GeSi<sub>2</sub>Te<sub>6</sub> (space group C2/c)
functional: DFT-HSE06
calculated E<sub>g</sub>^dir: 1.20 eV

Ba<sub>3</sub>CaTiWO<sub>9</sub> (space group P6<sub>3</sub>mc)
functional: DFT-HSE06
calculated E<sub>g</sub>^dir: 4.52 eV
density ρ: 6.13 g cm⁻³
decomposition energy (negative if stable): 13 meV per atom

In<sub>5</sub>P<sub>3</sub>S<sub>3</sub> (space group Pmm2)
functional: DFT-HSE06
calculated E<sub>g</sub>^dir: 1.72 eV
calculated E<sub>gap</sub> with SO coupling: 1.72 eV
density ρ: 4.29 g cm⁻³
decomposition energy (negative if stable): 20 meV per atom

Dy3CuSiS7 (space group P63)
functional: DFT-HSE06
remark: 4f levels left out
calculated E<sub>g</sub>^dir: 2.94 eV